| Formula | Case | Method | Remark | Result |
|---|---|---|---|---|
| O-deficient t-Hf0.5Zr0.5O2 (P42/nmc) with 3.12% of O sites vacant and uncompensated | coherent with the (001) plane of the polar phase at 0% biaxial strain, in its own most stable orientation, one SQS supercell (Hf16Zr16O62) | r2SCAN | not checked against measurements | shortest edge of the pseudocubic cell 5.052 Å; middle edge of the pseudocubic cell 5.067 Å; longest edge of the pseudocubic cell 5.261 Å |
| the gas-phase reaction Zn(acac)2(PH3) → Zn(acac)2 + PH3 | acac: acetylacetonato | ωB97M-V//PBE0-D3(BJ) | not checked against measurements; a ligand is only loosely held | bond dissociation enthalpy at 298 K 11.1 kJ/mol; Gibbs energy of reaction at 298 K and 1 bar -20 kJ/mol; Gibbs energy of reaction at 500 K and 1 bar -45 kJ/mol; Gibbs energy of reaction at 700 K and 1 bar -69 kJ/mol |
| amorphous SiCN:H with a hydrogen content of 39 at.% (simulation cell Si36N22C28H54) | reaction Si-H + HBr → Si-Br + H2 of one molecule with one Si-H bond, one site selected as typical, initial bond length 1.47 Å, attacked Si linked to 1 H and 3 N, leaving-group H to 1 Si | transition-state theory on r2SCAN+rVV10 | not checked against measurements; the glass is a bond-switching model; no tunnelling or back reaction | log10 of the prefactor in s⁻¹ (including the zero-point term, 25 °C) 12.8; log10 of the rate constant in s⁻¹ (once the molecule is beside the bond, 400 °C) 2.0; log10 of the rate per bond in s⁻¹ (in equilibrium with the gas at 1 bar, 400 °C) -1.3; log10 of the prefactor in s⁻¹ (including the zero-point term, 400 °C) 12.7; log10 of the rate constant in s⁻¹ (once the molecule is beside the bond, 900 °C) 6.6; log10 of the rate per bond in s⁻¹ (in equilibrium with the gas at 1 bar, 900 °C) 1.9 |
| a-Si3N4 with 4.3 NH2/nm² and 4.3 NH/nm² | reaction N-H* + HfCl4 → N-HfCl3* + HCl at a full inhibitor layer of trichloro(propyl)silane (bound by Si(nPr)Cl3 + H* → SiC3H7Cl2* + HCl; 2.6 per nm²), cell footprint 1.16 nm² | HSE06-D3(BJ)//r2SCAN+rVV10 | not checked against measurements; an unconfirmed saddle; its edge-sharing tetrahedra may be unusually reactive; one patch of a glass that a learned potential made; the slab has a lower form | transition-state energy (relative to the separated reactants) 1.20 eV; activation barrier (from the adsorbed state) 1.96 eV; shift of the transition-state energy by the inhibitor (inhibited less uninhibited surface, each at its best site) 2.70 eV |
| additional niobium atom in the amorphous WN matrix | seeded in the largest open-volume sites and relaxed, site-averaged | PBEsol on r2SCAN geometries | the same calculation in r2SCAN missed its lab check; a learned potential made the glass; single hops understate the barrier to diffusion | barrier of the easiest single hop 1.36 eV; solution energy at the easiest hop's saddle (against bulk Nb) 0.03 eV |
| CoSi2 deposition on silicon-terminated CoSi2(111) by thermal ALD with alternating pulses of Co[MeC(NMe)2]2 (first) and SiH4 | doses: 10 Pa for 2 s then 100 Pa for 10 s, with 5 s purges, Me-amd: N,N'-dimethylacetamidinate | a mean-field microkinetic model on rev-vdW-DF2 (worse than guessing on published processes) | this model missed its lab check; growth from the precursor alone may be false; the precursor already loosens a ligand as it lands; the model has no sink for the precursor's carbon, so any that stays limits growth; self-limited growth; the amount may depend on the film's assumed reach | net Co growth per cycle (300 °C) 27 atoms/nm²; net Si growth per cycle (300 °C) 53 atoms/nm² |
| short-circuited SrRuO3/PbTiO3/SrRuO3 (001) capacitor with a tetragonal P4mm film and SrO-terminated electrodes | 17 cation planes thick, ending in TiO2, cubic perovskite SrRuO3 strained to fit the film, abrupt single-domain model, with Al in place of all the outermost cations at its top interface, polarized toward the top interface, reached by spontaneous reversal from the opposite polarity | LDA on r2SCAN+rVV10 geometries | not checked against measurements; sensitive to spin; carriers spilled into the film in r2SCAN+rVV10, so barriers and fields reflect a pinned band edge, not the interface | out-of-plane electric field in the film (negative if it opposes the polarization) -2.7 MV/cm |
| HfO2 (polar orthorhombic Pca2₁) doped with Sc on 6.25% of the cation sublattice and charge-balanced by vacancies on 1.56% of O sites | (001) thin film under +1% biaxial strain, one quasirandom Hf30Sc2O63 supercell | r2SCAN+rVV10 | - | mean Bader charge of Sc 2.12 e; mean Bader charge of Hf 2.73 e; mean Bader charge of O -1.37 e |